Calculated properties

Task: estimate the DFT (PBEsol) result for ordered Zr0.8Ti0.2C [I4/mmm, tetragonal].
Answer: bulk elastic modulus 239 GPa

Task: estimate the DFT (PBEsol) result for Be8Se7O [P3m1, trigonal].
Answer: bulk elastic modulus 87 GPa

Q: What does MACE-MPA-0 (machine-learned potential) give for ordered Cd0.5Mg0.25Zn0.25O [P1, triclinic]?
A: The bulk elastic modulus is 102 GPa.

Task: estimate the DFT (LDA) result for Ba2SeH2 [I4/mmm, tetragonal].
Answer: bulk elastic modulus 45 GPa

Task: estimate the MACE-MPA-0 (machine-learned potential) result for CaWO4 [I41/a].
Answer: bulk elastic modulus 69 GPa
As measured, it has a bulk modulus of 76.5 GPa (scheelite, single crystal, 298 K, adiabatic).

Task: estimate the SevenNet-l3i5 (machine-learned potential) result for MnPd10 [C2/m].
Answer: bulk elastic modulus 148 GPa

Task: estimate the DFT (PBEsol) result for La2YLu3O9 [P3m1].
Answer: bulk elastic modulus 143 GPa

Task: estimate the DFT (PBEsol) result for TaZn [P4/nmm, tetragonal].
Answer: bulk elastic modulus 142 GPa